DFT results

| formula | method | remark | result |
|---|---|---|---|
| Co(0001) bonded to α-cristobalite-type SiO$_2$(001) | r²SCAN+rVV10 with HSE06 band edges | - | electron injection barrier 3.42 eV |
| a-Hf$_{0.5}$Sc$_{0.5}$O$_{1.5}$N$_{0.17}$ in contact with 4H-SiC | r²SCAN with hybrid band edges | a learned potential made the glass; this method failed a lab check: barrier for electrons | conduction band offset (CBO, Hf$_{0.5}$Sc$_{0.5}$O$_{1.5}$N$_{0.17}$ minus 4H-SiC) 0.415 eV |
| Cr(110) on Nb2O5(100) (B-type pentoxide structure) | r²SCAN+rVV10 with HSE06 band edges | - | electron injection barrier 0.40 eV |
| YCu$_2$–N-terminated diamond(001) interface | r²SCAN with HSE06 band edges | this method failed its lab check | electron injection barrier 3.32 eV; hole injection barrier 1.97 eV |